According to r2SCAN, La2Ni4CuB4 (space group C2/m) has a B–B nearest-neighbor distance of 1.69 angstrom, a Ni–B nearest-neighbor distance of 2.03 angstrom, a Cu–B nearest-neighbor distance of 2.12 angstrom and a La–Ni nearest-neighbor distance of 2.91 angstrom. According to r2SCAN, LaY$_2$Mg$_6$ (space group P6/mmm) has a Mg–Mg nearest-neighbor distance of 2.95 angstrom, a La–La nearest-neighbor distance of 3.38 angstrom and an Y–Y nearest-neighbor distance of 3.38 angstrom. At the r2SCAN+rVV10 level, C$_{12}$H$_{10}$CuN$_2$O$_6$ (space group Cc) shows a H–O nearest-neighbor distance of 0.97 angstrom, a H–C nearest-neighbor distance of 1.08 angstrom, a C–O nearest-neighbor distance of 1.23 angstrom, a N–C nearest-neighbor distance of 1.35 angstrom, a C–C nearest-neighbor distance of 1.38 angstrom and a N–Cu nearest-neighbor distance of 1.96 angstrom. According to r2SCAN, La3Pd4Ga2 (space group C2/m) has a Pd–Ga nearest-neighbor distance of 2.53 angstrom and a La–Pd nearest-neighbor distance of 3.05 angstrom.